{"formula": "orthorhombic Si2N2O (010)/tetragonal CaO2 (001)", "xc": "r2SCAN+rVV10 with HSE06 band edges", "valence-band edge of Si2N2O above that of CaO2 [eV]": -0.09, "conduction-band edge of Si2N2O above that of CaO2 [eV]": 1.46}
{"formula": "junction between InxAl1−xSb (x = 0.75) and InAs1−xSbx (x = 0.625), coherently strained to (001)-oriented In0.75Al0.25Sb", "xc": "HSE06 + SOC", "remark": "a layer has next to no gap", "conduction-band edge of InAs0.375Sb0.625 above that of In0.75Al0.25Sb [eV]": -0.643, "valence-band edge of In0.75Al0.25Sb above that of InAs0.375Sb0.625 [eV]": -0.001, "calculated E_g(In0.75Al0.25Sb) [eV]": 0.529, "calculated E_g(InAs0.375Sb0.625) [eV]": -0.116}
{"formula": "film of Pt (001) on MgSiN2 (100) (β-NaFeO2 type)", "xc": "r2SCAN+rVV10", "interfacial spacing d [Å]": 2.02}
{"formula": "Pmc21 ScAlN2(110) [wurtzite (10-10)] on R3m BaTiO3(11-20)", "xc": "r2SCAN+rVV10", "work of separation (WoS) [J/m2]": 1.49, "shortest interatomic distance across the interface [Å]": 1.84, "interfacial dipole [eV]": 0.83}